Task: estimate the PBEsol on HSE06 geometries result for a W(Al) center in 2H-AlN (charge +2, spin 1/2, about Cs symmetry, nucleus: Al with 4 N at 1.85 to 1.99 Å, 3.05 Å from the atom with the most spin, mean of 2 alike).
Answer: ²⁷Al nuclear quadrupole coupling constant (NQCC) 11.8 MHz and ∫(ρ↑ − ρ↓) dV over the atom's Voronoi cell 0.005 electrons

Task: estimate the PBEsol on HSE06 geometries result for the Vac(O)-Vac(O) complex in θ-Al2O3 (C2/m, no. 12) (charge -1, spin 1/2, on the O site with 3 Al at a mean 1.83 Å and the O site with 3 Al at a mean 1.79 Å, about C1 symmetry, nucleus: Al with 3 O at 1.81 to 1.91 Å, 2.93 Å from the atom with the most spin).
Answer: ²⁷Al nuclear quadrupole coupling constant (NQCC) -10.4 MHz and ∫(ρ↑ − ρ↓) dV over the atom's Voronoi cell 0.134 electrons